Calculated properties

Si2Se3 [No. 162], cell parameters taken from Si2Te3 by LAK => reflectance (589 nm) 28.50 %, n(589 nm) 3.187, k at 589 nm 0.546, n(193 nm) 1.920, k at 193 nm 1.940
tin telluride [No. 194], NiAs-type before relaxation by GGA-PBEsol => reflectance (589 nm) 65.50 %, n(589 nm) 4.579, k at 589 nm 4.686, n(193 nm) 0.552, k at 193 nm 2.112 [experimental value: SnTe (Fm-3m): refractive index 6.5 (at 1000 nm, 298 K)]